{"compound": "Hg2O", "space_group": "Pn-3m", "system": "on the lattice of Ag2O", "method": "PBE", "DOS within ~0.2 eV of E_F [states/eV per atom]": 0.372}